First-principles data

acetic acid adsorbed on bare In0.5Ga0.5As(110), coverage 0.69 per nm², intact by r2SCAN+rVV10 (remark: the alloy is an ordered stand-in) -> q_ads (Bader, net) -0.04 e, adsorption-induced vacuum level shift -0.52 eV
CHF3 on unpassivated Cu2O(111), coverage 0.81 per nm², intact by r2SCAN+rVV10 (remark: the surface is metastable, as it has a lower form) -> q_ads (Bader, net) -0.04 e, adsorption-induced vacuum level shift -0.04 eV
NH3 on β-Si3N4(0001) terminated by 6.0 Si-H plus 6.0 NH per nm², coverage 0.67 per nm², intact by r2SCAN+rVV10 -> q_ads (Bader, net) 0.01 e, adsorption-induced vacuum level shift -0.32 eV
CO/Ir(111) with 5.8 CO nm⁻² preadsorbed, 1.03 nm² cell by rev-vdW-DF2 -> total net Bader charge summed over the adsorbate atoms -0.12 e, work function shift upon adsorption 0.07 eV, highest-frequency harmonic mode of the adsorbate 1996 cm⁻¹